DFT results

compound & case & theory & remark & solution energy (taking up bixbyite Lu2O3 and giving off monoclinic HfO2) [eV per Lu] & change in vacuum-level discontinuity on dopant incorporation (surface near the dopants minus remote surface) [eV] \\
\hline
a free-standing (-111) film of 6 cation layers cut from monoclinic (P21/c) HfO2 & bare, doped with 2 Lu for Hf and 1 O vacancy per 44 Å² cell, dopants in the outermost cation layer & PBEsol on r2SCAN+rVV10 geometries & not checked against measurements & -0.159 & -0.87 \\